DFT results

Cs3VO4 in Imm2 was studied in hybrid DFT (HSE06) (remark: doubtful), where its hole mass (harmonic mean over directions) equals 3.980 m_e.
Fr2GeCl4 in #139 was studied in DFT (PBEsol), where its hole mass (harmonic mean over directions) equals 0.210 m_e, its shear modulus (Hill average) equals 8.53 GPa, its Young's modulus (Hill average) equals 22.47 GPa, its elastic constant C11 equals 44.91 GPa and its elastic constant C12 equals 8.84 GPa.
Within DFT (PBEsol), Na2ScO6Cl in #148 is found to have a hole mass (harmonic mean over directions) of 2.806 m_e, a shear modulus (Hill average) of 79.02 GPa, a Young's modulus (Hill average) of 199.1 GPa, an elastic constant C11 of 254.7 GPa and an elastic constant C12 of 90.03 GPa.
Within r²SCAN+D3(BJ), Mg3BeS2Se2 in #160 is found to have a hole mass (harmonic mean over directions) of 0.654 m_e.
Rb2SBr4 in #139 was studied in DFT (PBEsol) (remark: doubtful), where its hole mass (harmonic mean over directions) equals 5.794 m_e.
Na2PbI4 in #65 was studied in DFT (PBEsol) (remark: doubtful), where its hole mass (harmonic mean over directions) equals 0.959 m_e.
half-Heusler HfPtGe in #216 was studied in DFT (r2SCAN), where its hole mass (harmonic mean over directions) equals 0.305 m_e.
Cs2Be2BrCl5 in #8 was studied in DFT (r2SCAN) (remark: doubtful: two programs disagree under PBEsol), where its hole mass (harmonic mean over directions) equals 4.563 m_e.
CaSiO2S in #99 was studied in DFT (r2SCAN) (remark: doubtful), where its hole mass (harmonic mean over directions) equals 1.176 m_e.
Within DFT (LDA), CdZn3SeTe3 in #160 is found to have a hole mass (harmonic mean over directions) of 0.147 m_e.
MgSiO3 in #72 was studied in DFT (LDA), where its hole mass (harmonic mean over directions) equals 2.063 m_e.
Within PBEsol+U, MgZnSe2 in R3m is found to have a hole mass (harmonic mean over directions) of 0.365 m_e.
Within DFT (r2SCAN), BTaO4 in F-43m (remark: doubtful) is found to have a hole mass (harmonic mean over directions) of 1.897 m_e.
Within mBEEF, SrGaPO in #156 is found to have a hole mass (harmonic mean over directions) of 0.285 m_e.
Within DFT (PBEsol), SrCaMgS3 in #15 is found to have a hole mass (harmonic mean over directions) of 0.507 m_e, a shear modulus (Hill average) of 37.93 GPa, a Young's modulus (Hill average) of 94.28 GPa, a Poisson's ratio (Hill average) of 0.243 and a longitudinal speed of sound in a polycrystal of 6.005 km/s.
Y2Se2S in #2 was studied in DFT (r2SCAN), where its hole mass (harmonic mean over directions) equals 0.585 m_e, its highest zone-centre vibration of the computed cell equals 279.3 cm⁻¹ and its energy of mixing from Y2Se3 and Y2S3 in the C2/m structure equals -1.570 meV/atom.
Within MVS, MgSn3O4 in I4mm is found to have a hole mass (harmonic mean over directions) of 0.954 m_e.
Within DFT (r2SCAN), Cd5ZnS2Te4 in #156 is found to have a hole mass (harmonic mean over directions) of 0.263 m_e.
Mg2SnGeO6 in #146 was studied in DFT (LDA), where its hole mass (harmonic mean over directions) equals 1.870 m_e and its energy of mixing from MgGeO3 and MgSnO3 in the R-3 structure equals 11.21 meV/atom.
CsZn4P2As in #123 was studied in r²SCAN+D3(BJ), where its hole mass (harmonic mean over directions) equals 0.332 m_e.
AgHgPSe4 in #7 was studied in DFT (r2SCAN), where its hole mass (harmonic mean over directions) equals 0.739 m_e and its highest zone-centre vibration of the computed cell equals 418.8 cm⁻¹.
Mg4AlNbO8 in F-43m was studied in TASK, where its hole mass (harmonic mean over directions) equals 1.927 m_e.
SrAg2Te2 in #164 was studied in DFT (r2SCAN), where its hole mass (harmonic mean over directions) equals 0.261 m_e.
La2Al2SeS3 in Pm was studied in DFT (r2SCAN) (remark: doubtful), where its hole mass (harmonic mean over directions) equals 0.945 m_e.
B2NP in #156 was studied in GFN1-xTB (tight binding), where its hole mass (harmonic mean over directions) equals 0.366 m_e, its shear modulus (Hill average) equals 174.3 GPa, its Young's modulus (Hill average) equals 412.7 GPa, its elastic constant C11 equals 435.2 GPa and its elastic constant C12 equals 85.18 GPa.
Ag2InAlTe2Se2 in P1 was studied in DFT (LDA), where its hole mass (harmonic mean over directions) equals 0.138 m_e.
Within DFT (r2SCAN), MgTiRhGa in #216 is found to have a hole mass (harmonic mean over directions) of 0.873 m_e, a shear modulus (Hill average) of 54.99 GPa, a Young's modulus (Hill average) of 146.2 GPa, an elastic constant C11 of 171.1 GPa and an elastic constant C12 of 129.3 GPa.
ordered Cd0.2Zn0.8O in #160 was studied in DFT (r2SCAN), where its hole mass (harmonic mean over directions) equals 0.517 m_e.
Within DFT (r2SCAN), Ba8P4SO in #12 (remark: doubtful) is found to have a hole mass (harmonic mean over directions) of 0.815 m_e.
Li6PN in P-3m1 (2 + 2 superlattice) was studied in PBEsol+D3(BJ), where its hole mass (harmonic mean over directions) equals 0.604 m_e.
Within mTASK, Rb2LiTeH in #123 is found to have a hole mass (harmonic mean over directions) of 0.766 m_e.
Within DFT (r2SCAN), Ge4S7O in P1 is found to have a hole mass (harmonic mean over directions) of 0.810 m_e, a highest zone-centre vibration of the computed cell of 789.0 cm⁻¹ and an energy of mixing from GeO2 and GeS2 in the P41212 structure of 29.07 meV/atom.